DFT results

Ti3N (titanium nitride) in P6322; DFT (r2SCAN); magnetic moment per atom 0.00 μB/atom
BiSnF5 in P21; r2SCAN+rVV10; enthalpy of formation -2.50 eV atom⁻¹
Mg2Ta2O5 (magnesium tantalum oxide) in R-3, NM calculation; DFT (r2SCAN); enthalpy of formation -2.78 eV atom⁻¹
Ag2PbCdTe4 (silver lead cadmium telluride) in I-4; r2SCAN+rVV10; volume 34.1 Å³/atom
Ti2Ni4P3 (titanium nickel phosphide) in Pm; r2SCAN+rVV10; total density of states (TDOS) at E_F 0.52 per eV per atom
Cs-Rb-Au compound CsRb7Au8 in R-3m; hybrid DFT (HSE06); calculated band gap with SOC 2.54 eV
LaPd5 in P6/mmm, (30-31) surface; DFT (r2SCAN); surface formation energy 1.45 J m-2
CoPd2Te2 (cobalt palladium telluride) in P321; DFT (r2SCAN); magnetic moment per atom 0.00 μB/atom
SrMn3O4 (strontium manganese oxide) in P-43m; r2SCAN+U; magnetization allowing for noncollinear spins 0.00 T; resultant moment per magnetic site with spin orientations relaxed 0.00 Bohr magnetons
K8Ag2WS8 in C2; DFT (r2SCAN); density ρ 2.62 g/cm3; energy relative to the most stable decomposition products 38 meV/atom; cohesion energy 3.38 eV atom⁻¹
Cu2O3 in C2/m; DFT (r2SCAN); magnetic moment per atom 0.00 μB/atom
Ga3Te2 (gallium telluride) in R3m; r2SCAN+rVV10; volume 34.0 Å³/atom
Sn2V3S6 (tin vanadium sulfide) in R-3, (11-20)-oriented surface; DFT (r2SCAN) (remark: perhaps lowered by a distortion); surface formation energy 0.42 J m-2
Zn3Fe2GeS8 in P-421c; hybrid DFT (HSE06); calculated minimum direct band gap 2.35 eV
BeMn3O4 (beryllium manganese oxide) in I-42m; hybrid DFT (HSE06); enthalpy of formation -2.10 eV atom⁻¹
TiSi3 (titanium silicide) in I4/mmm; DFT (r2SCAN); magnetic moment per atom 0.00 μB/atom
SrGa2GeN4 in Pca21; DFT (r2SCAN); volume 13.1 Å³/atom
MnGa2Cl8 (manganese gallium chloride) in Pc, (010)-oriented surface; r2SCAN+U+rVV10; surface formation energy 0.12 J m-2
Co-Ru compound Co2Ru5 in C2/m; DFT (r2SCAN); enthalpy of formation 0.03 eV atom⁻¹
BaSiN2 in Cmce; DFT (r2SCAN); magnetic moment per atom 0.00 μB/atom
BiSbCl8(111) surface in P-1; r2SCAN+rVV10; surface formation energy 0.13 J m-2
InAlSnO5 (indium aluminum tin oxide) in P2/m; r2SCAN+rVV10; volume 12.3 Å³/atom
AuCrF3 in P1; r2SCAN+U; enthalpy of formation -2.36 eV atom⁻¹
Zn2CrN3 (zinc chromium nitride) in Cmc21; DFT (r2SCAN); incompressibility 172 GPa